Calculated properties

[r2SCAN+rVV10] P21/c monoclinic phase of ZrO₂ with Ba dopants at 3.12% of cation sites and charge-neutralizing O vacancies at 1.56% of sites, polar-phase (001) in-plane lattice, ε∥ = -2%, this phase in its lowest-energy epitaxial orientation, single quasirandom Zr₃₁BaO₆₃ supercell: mean Born effective charge of Ba = 2.92 e, mean Born effective charge of Zr = 5.30 e, mean Born effective charge of O = -2.65 e
[r2SCAN+rVV10] P21/c monoclinic phase of Hf₀.₅Zr₀.₅O₂ with Ba dopants at 3.12% of cation sites and charge-neutralizing O vacancies at 1.56% of sites, polar-phase (111) in-plane lattice, ε∥ = -1%, this phase in its lowest-energy epitaxial orientation, single quasirandom Zr₁₆Hf₁₅BaO₆₃ supercell (remark: the monoclinic phase is strongly distorted): mean Born effective charge of Ba = 2.88 e, mean Born effective charge of Hf = 5.21 e, mean Born effective charge of Zr = 5.28 e, mean Born effective charge of O = -2.63 e
[r2SCAN+rVV10] tetragonal (P42/nmc) Hf0.5Zr0.5O2 with Ba on 6.25% of the cation sites and compensating vacancies on 3.12% of the O sites, clamped to the polar phase's (111) plane at -2% biaxial strain, in its own lowest orientation, one quasi-random Hf15Zr15Ba2O62 cell (remark: the tetragonal cell is distorted, and is tetragonal only on average): mean Born effective charge of Ba = 2.85 e, mean Born effective charge of Hf = 5.24 e, mean Born effective charge of Zr = 5.28 e, mean Born effective charge of O = -2.64 e
[r2SCAN+rVV10] monoclinic (P21/c) HfO2 with Ba on 3.12% of the cation sites and compensating vacancies on 1.56% of the O sites, clamped to the polar phase's (001) plane at 0% biaxial strain, in its own lowest orientation, one quasi-random Hf31BaO63 cell: mean Born effective charge of Ba = 2.89 e, mean Born effective charge of Hf = 5.12 e, mean Born effective charge of O = -2.57 e